DFT results

β-Si3N4(0001) with 6.0 OH and 6.0 NH per nm², after replacing 6.0 OH per nm² by Br, 1.50 nm² cell
functional: r²SCAN+rVV10
remark: from a provisional projection; the starting surface has a lower form
mean ICOHP of the intact back bonds to N before the modification (surface Si bonded to 1 Br of the added atoms): -8.18 eV
mean ICOHP of the intact back bonds to N after the modification (surface Si bonded to 1 Br of the added atoms): -8.15 eV

VN(100) from a bare start, with 3.0 N per nm² substituted, each by 3 Cl, 0.67 nm² supercell
functional: r²SCAN+rVV10
remark: a rebuilt layer, which a real surface needn't reach; from a provisional projection; its electronic state is in doubt
mean ICOHP of the intact back bonds to N before the modification (surface V bonded to 1 Cl of the added atoms): -3.43 eV
mean ICOHP of the intact back bonds to N after the modification (surface V bonded to 1 Cl of the added atoms): -3.66 eV